| crystal | case | method | remark | out-of-plane electric field E_film (negative if opposed to the polarization P) [MV/cm] |
|---|---|---|---|---|
| a shorted capacitor of polar (Pca21) Hf0.5Zr0.5O2 (001) between Mo(110) electrodes | 8 cation planes thick, ordered alloy, bcc Mo strained to fit the film, abrupt single-domain model, polarization counted from cubic fluorite | TASK on r2SCAN+rVV10 geometries | not checked against measurements | -0.5 |